Simulation summary

Within r2SCAN on HSE06 geometries, the lanthanum-lutetium pair (La_Hf–Lu_Hf) in monoclinic HfO2 (space group P21/c) (charge -1, spin 1/2, about C1 symmetry, nucleus: O with 1 Hf at 2.07 Å, 1 O at 2.13 Å, 1 Lu at 2.14 Å and 1 La at 2.30 Å, with the most spin) (remark: this charge is never the stable one; in a test radical the isotropic part was over 25% off the all-electron value) is found to have a ¹⁷O A_iso of -79.5 MHz and an axial component of the ¹⁷O hyperfine tensor, (A∥ − A_iso)/2 of -82.2 MHz.